DFT results

TASK run on near-interface V_O for SiO₂ on polar 4H-SiC faces, model 3, depth 0.8 Å from interface 1 into amorphous SiO₂, 4H-SiC Si face (0001) (remark: one site in one model; a metastable level in HSE06; the same calculation in HSE06 missed its lab check) finished: ε(+2/+1) − E_VBM, 4H-SiC = 0.23 eV
DFT-r2SCAN run on an O vacancy near the interface of GeO2 on Ge(110), 2.0 Å into the amorphous GeO2 from interface 1, at a site bonded to 2 Ge (remark: one site in one model; shallow levels aren't counted) finished: stable charge state throughout the Ge band gap = 0.00 e
r2SCAN + one-dimensional multiphonon theory with HSE06 coupling run on hexagonal lanthanum oxide [P-3m1, no. 164], Sn dopant on a La site, total spin moment of 1 μB in the 0 charge state and 0 μB in the -1 charge state (remark: one charge is never the lowest (negative U); other routes probably dominate; such values missed their lab check badly, and real capture can be far faster) finished: electron capture cross-section σn at 300 K via direct multiphonon emission, defect charge q = 0 before capture = 1.5e-21 cm²
r2SCAN+rVV10 run on one Xe atom on free-standing monolayer h-BN with a 16-atom hole (four rings, fused as in pyrene) whose 10 rim atoms each carry one H, the relaxed defect's two sides differ, and one is called the upper finished: zero-point energy shift of the penetration transition state relative to the free-gas limit = 0.007 eV
DFT-HSE06 run on α-quartz silica, pair made of a Ga dopant on a Si site and a Cu interstitial, charge +1, spin 1/2, about C1 symmetry, nucleus: Cu with 4 O at 1.85 to 2.37 Å, part of the defect and with the most spin (remark: not checked against measurements) finished: copper-63 quadrupolar coupling constant = 75.9 MHz, electric field gradient asymmetry parameter = 0.59
DFT-r2SCAN run on amorphous In-Zn oxide (In:Zn = 1:1), Zn atom (bonded to 4 O; 2.64 Å from the defect) at interstitial H (charge -1; as a hydroxyl; nearest metals Zn at 2.4 Å, Zn at 2.5 Å, Zn at 2.6 Å, Zn at 2.8 Å and In at 3.3 Å) (remark: such values missed their lab check; a learned potential made the glass; it may ionize in a larger cell; metals trap two of the electrons, and in HSE06 such forms are almost never as stable as charge +1; the sign means little, as η is near 1) finished: ⁶⁷Zn quadrupolar coupling constant C_Q = 13.7 MHz, quadrupolar asymmetry parameter ηQ = 0.91
r2SCAN+rVV10 run on a-InGaZnO₄ (6.9 OH/nm²), reaction O-ZnMe* + H2O → O-Zn(OH)* + CH4 (co-reactant's ligand exchange; following O-H* + ZnMe2 → O-ZnMe* + CH4; the grafted Zn is bonded to two O of the surface), periodic cell with a 1.16 nm² cross section (remark: one patch of a glass that a learned potential made) finished: ZPE contribution to Ea (from the adsorbed state) = -0.12 eV, ΔZPE‡ relative to the separated reactants = -0.01 eV, zero-point vibrational energy (ZPVE) correction to the adsorption energy prior to reaction = 0.11 eV, ZPE(separated products) − ZPE(separated reactants) = 0.08 eV
ωB97X-D3(BJ) run on gas-phase abstraction Rh(EtCp)(CO)2 + Cl → Rh(cyclo[C(CH2CH2)CHCHCHCH])(CO)2 + HCl finished: Hirshfeld stockholder charge on the first product's rhodium atom = 0.21 e, Cl-H distance (new bond, second product) = 1.28 angstrom, Mayer bond order (MBO) of the newly formed Cl–H bond in the second product = 0.99, q(Cl) (Hirshfeld, second product) = -0.13 e
r2SCAN+rVV10 run on bare Rh(111) surface, C atom (in a molecule with no bond to the surface; bonded to 3 H and C; one of 3 alike) of intact adsorbed GaEt3, surface concentration Γ = 1.01 nm⁻² (remark: at best metastable, as a reacted form is lower) finished: smallest bond length d(C–H) = 1.09 angstrom, longest C–H bond length = 1.10 angstrom, d_C-C = 1.52 angstrom, z coordinate relative to the highest non-hydrogen atom of the slab without adsorbate = 3.3 angstrom
DFT-HSE06 run on beta-Ga2O3 [C2/m], Re on Ga's site, on the Ga site with 6 O neighbours at a mean 2.00 Å, net spin 0 μB at charge +4 and 1 μB at charge +3, in a metastable form at charge +4 (remark: such energies were too low in their lab check) finished: vertical luminescence energy for conduction-band electron capture, initial defect charge +4 = 2.62 eV
DFT-r2SCAN run on amorphous In-Ga-Zn oxide (In:Ga:Zn = 5:1:6), Zn atom (bonded to 5 O; 2.78 Å from the defect) at an O vacancy holding one H (charge -1; as H on metal; the missing O was bonded to 1 In and 2 Zn; nearest metals Zn at 1.9 Å, Zn at 2.0 Å, In at 2.4 Å, In at 2.7 Å and Zn at 2.8 Å) (remark: not checked against measurements; a learned potential made the glass; metals trap two of the electrons, and in HSE06 such forms are almost never as stable as charge +1; without the cell's charged background, about 0.2 eV higher per unit of positive charge; with the core hole its sign may differ) finished: initial-state ΔBE(Zn 1s) vs. the Zn mean in the defect-free film = 0.44 eV, defect-induced initial-state shift in the Zn 1s binding energy of the same atom = 0.35 eV
HSE06-D3(BJ)//r2SCAN+rVV10 run on β-Si₃N₄(0001) with surface group densities of 6.0 nm⁻² for NH₂ and 6.0 nm⁻² for NH, etch step (*N)2HfF2 + HF(g) + H2O(g) → (*N)HfF3 + *NH + H2O(g) (HF breaking the Hf-N back bond, with H2O as the proton's relay; once the site has reacted with 1 HF; Hf in place of the reacting Si atom; the site also has a dative bond to *NH; the site also has a dative bond to *NH2), periodic slab with a lateral area of 1.50 nm² (remark: not checked against measurements; a proton is already shared or passed in the adsorbed state) finished: E_coads (both molecules before reaction, negative when bound) = -1.39 eV
LAK with a full core hole on r2SCAN geometries run on amorphous Ga-Zn-O with Ga:Zn = 1:2, O atom (neighbours Ga at 1.87 Å (which has 4 O), Zn at 1.97 Å (4 O), Zn at 2.03 Å (4 O), Zn at 2.43 Å (5 O); 2.29 Å from the defect) at an O vacancy (charge +2; the missing O was bonded to 1 Ga and 2 Zn; nearest metals Zn at 2.0 Å, Ga at 2.0 Å, Zn at 2.2 Å, Ga at 3.2 Å and Zn at 3.2 Å), 1 eV smearing, energy calibration from the experimental ZnO peak position (remark: not checked against measurements; a learned potential made the glass; includes a lasting rearrangement of the glass) finished: O K-edge σ_abs at peak 1 of 2 = 0.98 Mb, O K-edge XAS peak cross-section (peak 2 of 2) = 0.72 Mb
LAK on r2SCAN+rVV10 geometries run on MoTe₂ (2H polytype, P63/mmc) containing 4.1×10²⁰ P atoms per cm³ on 1.56% of its Te lattice sites, bulk layered structure, periodically repeated neutral impurities, r2SCAN+rVV10 lattice of the pure host, spin-orbit coupling not included (remark: not checked against measurements) finished: energy shift of the bottom of the conduction band on doping, with the cores of the host atoms lined up = 0.026 eV, CBM spectral weight = 97 %, projection of the CBM state onto P = 0.3 %, exchange splitting of the conduction band minimum (minority minus majority spin) = 0.017 eV
rev-vdW-DF2 run on CH₃CH₂OH* → CH₃CHOH* + H* on Mo(110) already carrying 8.9 × 10¹⁴ Cl adatoms/cm², simulation cell of 1.12 nm² in the surface plane (remark: this method missed its lab check on clean surfaces' barriers; the layer rearranges into a higher form than its reference, and a lower one may exist; an adsorbed state may be short-lived; only an estimate, as no saddle converged) finished: reverse reaction barrier with respect to separately adsorbed products = 0.15 eV
rev-vdW-DF2 run on RuCl₄(ads) on Zn-precovered Ru(0001) with an Zn areal density of 15.7 × 10^14 cm⁻², simulation cell of 1.02 nm² in the surface plane finished: net Bader charge of the adsorbate = -1.64 e, work function shift upon adsorption = 0.62 eV, harmonic ν_max of the adsorbate = 276 cm-1
rev-vdW-DF2 run on bare Pt(111), ordered monolayer of the carboxylic acid C13H10O2 (R-COOH → RCOO* + ½ H2, R = biphenyl-4-yl), 4.28 molecules per nm², 2 per cell finished: average number of bonds formed with the substrate = 2 per molecule, average O–Pt bond length (molecule–surface) = 2.11 angstrom
r2SCAN+rVV10 run on WF6 adsorbed on bare RuO2(110), coverage 0.85 per nm², intact (remark: partly dissociated, with a bond stretched by over 18%; the slab's magnetism is unchecked; the slab's magnetism is probably much exaggerated) finished: net Bader charge of the adsorbate = -0.23 e, Δφ upon adsorption = 1.16 eV, adsorbate magnetic moment, Hirshfeld spin analysis, magnitude = 0.03 μB
optB88-vdW//rev-vdW-DF2 run on Hacac adsorbed on Al/Cu-terminated θ-CuAl2(101), Hacac: acetylacetone (enol) (remark: the same calculation in rev-vdW-DF2 missed its lab check on binding energies) finished: adsorption Gibbs free energy ΔG_ads(T, p) at T = 200 °C and p = 10 Pa, harmonic approximation = 0.01 eV, adsorption Gibbs free energy ΔG_ads(T, p) at T = 300 °C and p = 10 Pa, harmonic approximation = 0.30 eV, adsorption Gibbs free energy ΔG_ads(T, p) at T = 400 °C and p = 10 Pa, harmonic approximation = 0.59 eV
LAK on r2SCAN geometries run on amorphous In-Ga-Zn oxide (In:Ga:Zn = 2:3:1), O atom (bonded to 1 In and 2 Ga; 2.71 Å from the defect) at an O vacancy (charge +2; the missing O was bonded to 1 In, 2 Ga and 1 Zn; nearest metals In at 2.0 Å, Ga at 2.0 Å, Zn at 2.2 Å, Ga at 2.4 Å and Ga at 3.4 Å) (remark: such values missed their lab check; a learned potential made the glass; includes a lasting rearrangement of the glass) finished: C_Q(¹⁷O) = 4.59 MHz
DFT-r2SCAN run on near-interface Si dangling bond backed by three O, SiO₂ on Si₀.₇₅Ge₀.₂₅(110) strained to Si, 4.3 Å into the amorphous SiO2 from interface 2, total charge 0, reaction: Si-H + HF → Si-F + H2 (remark: one path at one site in one model; the products have a lower arrangement; not checked against measurements) finished: final-state energy minus the summed energies of the separate neutral passivated site and gas-phase HF molecule = -1.21 eV
HSE06 on r2SCAN+rVV10 geometries run on cadmium-doped ZnO, hexagonal BN-like polymorph with planarity enforced, 25% cation-site doping, epitaxially strained to the (0001) plane of the wurtzite phase at -3% biaxial strain, single Zn₃₆Cd₁₂O₄₈ SQS (remark: not checked against measurements) finished: valence band maximum relative to that of the wurtzite film, aligned at the anions = -0.06 eV, energy of the lowest unoccupied state measured from the wurtzite film's, with the anions as the common reference = -0.04 eV
r2SCAN molecular dynamics run on initially bare amorphous HfO₂, then with 0.8 HF per nm² added, recoil ejection of F from the surface, T = 0 K, cell area A = 1.19 nm², E_recoil = 7.94 eV, outward and ⊥ surface, F bound to 1 surface Hf, height −0.21 Å relative to the topmost atom, single trajectory (remark: the fragment may still share charge with the slab where its flight was stopped; a learned potential made the glass) finished: fluorine height increase Δh at 6.2 fs = 0.54 angstrom, fluorine height increase Δh at 13.25 fs = 1.07 angstrom, fluorine height increase Δh at 19.95 fs = 1.51 angstrom, fluorine height increase Δh at 28.84 fs = 2.03 angstrom, fluorine height increase Δh at 37.84 fs = 2.51 angstrom, fluorine height increase Δh at 48.34 fs = 3.02 angstrom
DFT-PBEsol run on wurtzite beryllium oxide, Be-vacancy-assisted migration of Be-site Ni, path: the lowest for long-range travel within one plane, charge -2 (remark: a rival form or path lies close; the supercell may bias an open shell's anisotropy; not checked against measurements) finished: lowest principal value of the elastic dipole difference, saddle point minus orientation-averaged ground state (positive = expansive) = -4.9 eV, ΔP2 (ΔP1 ≤ ΔP2 ≤ ΔP3), principal values of the saddle-point elastic dipole minus the orientation-averaged ground-state dipole, positive = expansive = -1.7 eV, max. principal value of the migration dipole tensor, transition state minus orientational average of the ground state (> 0 for expansion) = 11.2 eV
DFT-r2SCAN run on a Ga vacancy near the interface of SiO2 on the polar faces of GaN, 6.0 Å into the GaN from interface 1, the Ga face, (0001), of GaN against SiO2, at a site bonded to 4 N (remark: one site in one model; a metastable level in HSE06; the defect moves or rebonds away from this site; not converged with the cell's size; an unsure charge correction; the same calculation in HSE06 missed its lab check) finished: thermodynamic charge transition level ε(+3/+2) referenced to the GaN valence band maximum = 0.63 eV
DFT-r2SCAN run on Mg-for-Hf substitution in the TiN(001)/a-HfO₂/TiN(001) stack, d = 2.4 Å from the electrode's outermost plane, interface 1, 1 N + 5 O coordination, 8.6×10¹³ cm^-2 (remark: one site in one model; not checked against measurements) finished: formation energy at the electrode Fermi energy with respect to hexagonal close-packed Mg and Hf = 0.60 eV
r2SCAN+rVV10 run on clean (110)-oriented InP surface, Cl atom (in Cl3Si; bonded to Si; one of 3 alike) of reacted SiCl4 (split into Cl3Si (on P) and Cl (on In)), surface concentration Γ = 0.68 nm⁻² (remark: other products may be lower) finished: r(Cl-Si) = 2.07 angstrom, z coordinate relative to the highest non-hydrogen atom of the slab without adsorbate = 1.6 angstrom
r2SCAN+rVV10 run on non-crystalline ZnSnO₃, reaction Sn-O + NH3 → Sn-NH2 + H-O of one molecule with one Sn-O bond, at a representative 2.04 Å Sn–O bond, with the attacked Sn coordinated by 6 O, and the leaving O by 2 Sn and 1 Zn at 127° and 128° to that bond (remark: this method missed its lab check on reaction energies; a learned potential made the glass; other bonds change too; the search is unsure in glasses with a metal; includes a lasting rearrangement of the glass) finished: reaction energy ΔE referenced to the isolated molecule and the bare glass, negative if favorable = 0.99 eV
PBE0-D3(BJ) on r2SCAN+rVV10 geometries run on non-crystalline CaMgSi₂O₆, reaction Si-O + HF → Si-F + H-O of one molecule with one Si-O bond, at one 1.6 Å bond picked as typical, with the attacked Si bonded to 4 O, and the leaving O to 1 Si, 1 Mg and 1 Ca at angles of 118° and 144° to the bond (remark: the same calculation in r2SCAN+rVV10 missed its lab check on reaction energies; a learned potential made the glass; other bonds change too; the search is unsure in glasses with a metal; the molecule splits at another bond first) finished: reaction energy ΔE referenced to the isolated molecule and the bare glass, negative if favorable = -0.14 eV
rev-vdW-DF2//r2SCAN+rVV10 run on Ta(110) bearing 0.8 terrace Br per nm², etch step *Ta + *Br → TaBr(g) (the Ta is an adatom, and takes Br from the terrace), lateral cell area of 1.23 nm² (remark: not checked against measurements; a higher saddle may lie on the way; its electronic state is in doubt) finished: kinetic barrier = 0.38 eV
DFT-r2SCAN run on amorphous Ga-Zn-O with Ga:Zn = 5:1, Ga atom (bonded to 4 O at 1.82 to 1.89 Å) (the higher in coupling of 2 such), pristine structure from quench run 7 (remark: such values missed their lab check; a learned potential made the glass) finished: C_Q (e²qQ/h) of ⁷¹Ga = 18.8 MHz, quadrupolar asymmetry parameter ηQ = 0.70
DFT-r2SCAN run on Ni at the Ru(0001)/Si-terminated 3C-SiC(111) coincidence interface, substituting on the most compressed Ru site, one solute atom per 0.76 nm², matched at 4:3 surface cells, rotated by 30°, SiC strained by 1.4% and 1.4% (remark: not checked against measurements; an idealized interface, with no sites tried inside the SiC) finished: energy of the segregated solute minus that of the solute on a substitutional site in bulk Ru = -0.11 eV